Simulation summary

## tetragonal BeZnP₄ (1 1 0) surface (P4₃, No. 78)
the study of adsorption in HSE06 (starting from r2SCAN's structures) results
energy of adsorption of CO from the Heyd–Scuseria–Ernzerhof (HSE06) functional: -0.74 eV

## triclinic Mg₁₁ZnP₄N₄ (P1, No. 1)
r2SCAN, without spin-orbit coupling, averaged at 300 K, over all directions results
average hole effective mass: 0.57 m0

## triclinic Ba₈Sr₇Ca₈GdTaMo₇O₄₈ (P1, No. 1)
r2SCAN results
V/N: 14.3 Å^3/atom

## PbGe3O8 (P-3m1)
r2SCAN+rVV10 results
formation energy per atom: -1.61 eV/atom

## Sc4Co4Ge7 (I4/mmm)
r2SCAN results
elastic shear modulus: 87 GPa
modulus of elasticity: 212 GPa

## Pb5Zr4TiO15 (Cm)
HSE06 results
V/N: 14.3 Å^3/atom

## rock-salt manganous oxide
r2SCAN+U results
η_OER: 0.79 V
ΔG_O* − ΔG_OH*: 2.02 eV
ΔG_OH*: 0.83 eV

## monoclinic NiRhBi₄ (P2₁/c, No. 14)
r2SCAN+rVV10 results
V/N: 24.1 Å^3/atom